DFT-r2SCAN gives cubic Ge1 Rh1 Ta1 (F-43m) (600 K) a frequency at which the normalised accumulated lattice thermal conductivity reaches 50% of 77 cm^-1 and a frequency at which the normalised accumulated lattice thermal conductivity reaches 90% of 162 cm^-1. DFT-r2SCAN predicts that monoclinic F7 Rh1 Sr2 (P2_1/c) (300 K) has a frequency at which the normalised accumulated lattice thermal conductivity reaches 50% of 36 cm^-1 and a frequency at which the normalised accumulated lattice thermal conductivity reaches 90% of 131 cm^-1. r²SCAN+U gives NiPtO3 (R-3) (at 300 K) a frequency at which the normalised accumulated lattice thermal conductivity reaches 50% of 78 cm^-1 and a frequency at which the normalised accumulated lattice thermal conductivity reaches 90% of 133 cm^-1. DFT-r2SCAN predicts that monoclinic Cl2 Nd2 O7 Ta2 (C2/m) (600 K) has a frequency at which the normalised accumulated lattice thermal conductivity reaches 50% of 69 cm^-1 and a frequency at which the normalised accumulated lattice thermal conductivity reaches 90% of 287 cm^-1. DFT-r2SCAN predicts that monoclinic Mn2 Mo1 P12 (C2/c) (600 K) has a frequency at which the normalised accumulated lattice thermal conductivity reaches 50% of 116 cm^-1 and a frequency at which the normalised accumulated lattice thermal conductivity reaches 90% of 211 cm^-1. r²SCAN+U predicts that triclinic Fe1 Mg1 O14 P4 V1 (P1) (300 K) has a frequency at which the normalised accumulated lattice thermal conductivity reaches 50% of 60 cm^-1 and a frequency at which the normalised accumulated lattice thermal conductivity reaches 90% of 169 cm^-1. r²SCAN+U predicts that Ni3(BO3)2 (Pnnm) (at 600 K) has a frequency at which the normalised accumulated lattice thermal conductivity reaches 50% of 85 cm^-1 and a frequency at which the normalised accumulated lattice thermal conductivity reaches 90% of 209 cm^-1. DFT-r2SCAN gives orthorhombic La2 O7 Sb1 Y1 (Imma) (300 K) a frequency at which the normalised accumulated lattice thermal conductivity reaches 50% of 58 cm^-1 and a frequency at which the normalised accumulated lattice thermal conductivity reaches 90% of 266 cm^-1. DFT-r2SCAN gives Fe3Al2Si3 (P-1) (at 600 K) a frequency at which the normalised accumulated lattice thermal conductivity reaches 50% of 97 cm^-1 and a frequency at which the normalised accumulated lattice thermal conductivity reaches 90% of 275 cm^-1. DFT-r2SCAN gives trigonal Mn1 S4 Zn3 (P3m1) (600 K) a frequency at which the normalised accumulated lattice thermal conductivity reaches 50% of 47 cm^-1 and a frequency at which the normalised accumulated lattice thermal conductivity reaches 90% of 110 cm^-1. r²SCAN+U predicts that rhombohedral Cr1 Mg2 O8 V3 (R-3) (600 K) has a frequency at which the normalised accumulated lattice thermal conductivity reaches 50% of 93 cm^-1 and a frequency at which the normalised accumulated lattice thermal conductivity reaches 90% of 217 cm^-1. DFT-r2SCAN predicts that rhombohedral Ba3 Bi1 Na1 O6 (R-3c) (600 K) has a frequency at which the normalised accumulated lattice thermal conductivity reaches 50% of 44 cm^-1 and a frequency at which the normalised accumulated lattice thermal conductivity reaches 90% of 122 cm^-1. DFT-r2SCAN gives 6H-perovskite Ba3ZnRu2O9 (300 K) a frequency at which the normalised accumulated lattice thermal conductivity reaches 50% of 59 cm^-1 and a frequency at which the normalised accumulated lattice thermal conductivity reaches 90% of 206 cm^-1. DFT-r2SCAN gives cubic As3 Ca3 Y1 (P2_13) (600 K) a frequency at which the normalised accumulated lattice thermal conductivity reaches 50% of 53 cm^-1 and a frequency at which the normalised accumulated lattice thermal conductivity reaches 90% of 170 cm^-1. DFT-r2SCAN gives hexagonal N2 W1 Zn1 (P6_3mc) (300 K) a frequency at which the normalised accumulated lattice thermal conductivity reaches 50% of 130 cm^-1 and a frequency at which the normalised accumulated lattice thermal conductivity reaches 90% of 207 cm^-1. DFT-r2SCAN gives tetragonal O4 Rb2 U1 (I4/mmm) (600 K) a frequency at which the normalised accumulated lattice thermal conductivity reaches 50% of 61 cm^-1 and a frequency at which the normalised accumulated lattice thermal conductivity reaches 90% of 514 cm^-1.